DFT results

trigonal Ge1 In3 Sb1 Se7 (#156), point defect Ge_In (q = 0) (site 2 of 3), supercell size: 36 atoms / rVV10 (remark: doubtful) / total spin moment per cell 0.334 μ_B / largest atomic spin magnetic moment 0.041 μ_B
cristobalite-like boron phosphate, point defect Pᵢ (q = 0), supercell size: 30 atoms / LDA / total spin moment per cell 1 μ_B / largest atomic spin magnetic moment 0.306 μ_B
MgZnO2 (P4/mmm), neutral Zn vacancy, 32-atom cell / HSE06 (remark: doubtful) / total spin moment per cell 2 μ_B
In2AlN3 (P3m1), neutral In vacancy (site 3 of 4), 36-atom cell / PBEsol (remark: doubtful: the moment doesn't fit the electron count, so bands are partly filled on this k-mesh) / total spin moment per cell 2.752 μ_B / largest atomic spin magnetic moment 0.524 μ_B
rhombohedral In1 N7 Sc6 (#166), point defect Va_Sc (q = 0) (site 1 of 3), supercell size: 42 atoms / LDA (remark: doubtful) / total spin moment per cell 1.064 μ_B
cubic titanium orthosilicate (TiSiO₄) (#216), point defect Va_Ti (q = 0), supercell size: 24 atoms / LDA+U / total spin moment per cell 4 μ_B / largest atomic spin magnetic moment 0.646 μ_B
rhombohedral Au2 Ge2 Mg1 Ti1 (#160), point defect Sb_Ge (4-fold site), 25% Sb substitution / RPBE (remark: doubtful) / total spin moment per cell 0.001 μ_B / largest atomic spin magnetic moment 0.001 μ_B
monoclinic Si9 Sn1 (#8), point defect Va_Si (q = 0) (site 6 of 9), supercell size: 30 atoms / revTPSS (remark: doubtful: the moment doesn't fit the electron count, so bands are partly filled on this k-mesh) / total spin moment per cell 0.667 μ_B / largest atomic spin magnetic moment 0.078 μ_B
monoclinic Cu2 Ga1 In1 O4 (#12), point defect Va_Cu (q = 0), supercell size: 32 atoms / PBEsol / total spin moment per cell 1 μ_B / largest atomic spin magnetic moment 0.127 μ_B
tetragonal Cs2 Ni1 O2 (#139), point defect Pt_Ni, 1 out of 5 / LDA / total spin moment per cell 6 μ_B / largest atomic spin magnetic moment 1.146 μ_B
Mo2S3Te (P3m1), neutral Mo-on-Te antisite, 24-atom cell / LDA / total spin moment per cell 1.959 μ_B / largest atomic spin magnetic moment 1.236 μ_B
cubic barium fluoride (#225), point defect Va_Ba (q = 0), supercell size: 24 atoms / PBEsol+D3 (remark: doubtful) / total spin moment per cell 2 μ_B
monoclinic Ge1 O6 Si2 (#5), point defect Ga_Si, 1 out of 8 / LDA / total spin moment per cell 1 μ_B / largest atomic spin magnetic moment 0.151 μ_B
trigonal Cd1 S3 Se3 Zn5 (#156), point defect Ga_Zn (site 3 of 5), 5% Ga substitution / r2SCAN (remark: doubtful: the moment doesn't fit the electron count, so bands are partly filled on this k-mesh) / total spin moment per cell 0.779 μ_B / largest atomic spin magnetic moment 0.203 μ_B
tetragonal BST50 (BaSrTi₂O₆) (#99), point defect P_O (site 2 of 4), 1 out of 24 / PBEsol+U / total spin moment per cell 1 μ_B / largest atomic spin magnetic moment 0.621 μ_B
Ca4SiGe (P4/mmm), Bi substituting for Ge, 1 in 4 / PBEsol (remark: doubtful) / total spin moment per cell 0.133 μ_B / largest atomic spin magnetic moment 0.001 μ_B
monoclinic Hg2 S2 Se3 Zn3 (#8), point defect Al_Hg (next to 3 S and 1 Se), 1 out of 6 / SCAN (remark: doubtful: the moment doesn't fit the electron count, so bands are partly filled on this k-mesh) / total spin moment per cell 0.670 μ_B / largest atomic spin magnetic moment 0.069 μ_B
AlBN2 (P3m1), Mg substituting for Al (site 1 of 2), under -2% of biaxial strain in the (0001) plane (on the ordered crystal's own axes), 1 in 8 / PBEsol (remark: doubtful) / total spin moment per cell 0.242 μ_B / largest atomic spin magnetic moment 0.055 μ_B
monoclinic sodium hydrosulfide (NaHS) (#11), point defect Hᵢ (q = 0), supercell size: 36 atoms / PBEsol / total spin moment per cell 1 μ_B / largest atomic spin magnetic moment 0.228 μ_B
FeAs2 (Pnnm), Rh substituting for Fe, 1 in 8 / LDA (remark: doubtful: the moment doesn't fit the electron count, so bands are partly filled on this k-mesh) / total spin moment per cell 0.834 μ_B / largest atomic spin magnetic moment 0.234 μ_B
ScCuSTe (Pmm2), Ti substituting for Sc, 1 in 8 / r2SCAN / total spin moment per cell 1 μ_B / largest atomic spin magnetic moment 0.803 μ_B
trigonal Cu2 Ga1 O4 Sc1 (#164), point defect Va_Ga (q = 0), supercell size: 32 atoms / PBE / total spin moment per cell 3 μ_B / largest atomic spin magnetic moment 0.219 μ_B
monoclinic Ge3 N8 Si3 (#6), point defect C_N (site 1 of 8), 6.25% C substitution / PBEsol / total spin moment per cell 1 μ_B / largest atomic spin magnetic moment 0.231 μ_B
rhombohedral Cd1 Cl8 Zn3 (#166), point defect Va_Cl (q = 0) (next to 1 Cd and 2 Zn), supercell size: 24 atoms / PBEsol+D3(BJ) (remark: doubtful: the moment doesn't fit the electron count, so bands are partly filled on this k-mesh) / total spin moment per cell 0.778 μ_B / largest atomic spin magnetic moment 0.169 μ_B
spinel zinc orthostannate (#227), point defect Zn_Sn (q = 0), supercell size: 28 atoms / r2SCAN (remark: doubtful: the moment doesn't fit the electron count, so bands are partly filled on this k-mesh) / total spin moment per cell 1.171 μ_B / largest atomic spin magnetic moment 0.136 μ_B
beta-lithium arsenate, point defect N_O (site 3 of 3), 1 out of 16 / PBE+D3 / total spin moment per cell 1 μ_B / largest atomic spin magnetic moment 0.918 μ_B
SnC (P63mc), neutral Sn vacancy (site 1 of 2), 32-atom cell / PBEsol (remark: doubtful) / total spin moment per cell 0.500 μ_B / largest atomic spin magnetic moment 0.177 μ_B
orthorhombic Ba1 Hf2 O6 Sr1 (#65), point defect Srᵢ (q = 0), supercell size: 30 atoms / r2SCAN+D3(BJ)-ATM (remark: doubtful) / total spin moment per cell 0.222 μ_B / largest atomic spin magnetic moment 0.035 μ_B
orthorhombic Ba2 O6 Ti1 Zr1 (#25), point defect Va_Ti (q = 0), supercell size: 40 atoms / PBEsol / total spin moment per cell 4 μ_B / largest atomic spin magnetic moment 0.643 μ_B
tetragonal Ge1 Hf1 O8 Si1 Zr1 (#82), vanadium incorporated on the Zr sublattice, 1 out of 4 / r2SCAN / total spin moment per cell 1 μ_B / largest atomic spin magnetic moment 0.958 μ_B
Ga8Se5S3 (P1), Br substituting for S (site 2 of 3), 1 in 6 / LDA (remark: doubtful: the moment doesn't fit the electron count, so bands are partly filled on this k-mesh) / total spin moment per cell 0.547 μ_B / largest atomic spin magnetic moment 0.038 μ_B
Ni2GeO4 (Fd-3m), Sb substituting for Ge, 1 in 4 / r2SCAN / total spin moment per cell 15.04 μ_B / largest atomic spin magnetic moment 1.634 μ_B